Simulation summary

With r2SCAN, we obtain for trigonal Ga3PtRh2 [P-3m1, No. 164] a magnetization M of 0.06 Bohr magnetons per atom. Calculations on monoclinic IrSi2Sr2 [C2/m, No. 12] with r2SCAN yield a mean Bader charge on strontium atoms of 1.30 e, a mean Bader charge on iridium atoms of -1.81 e and a mean Bader charge on silicon atoms of -0.39 e.